Simulation summary

Formula	Method	per-defect segregation energy [eV]
C-decorated Mo Σ5(310) grain boundary (one C in void 2, one substituting for Mo at the roomy site, 2-fold cell)	r2SCAN (on a learned potential's structure, coarse mesh)	-0.328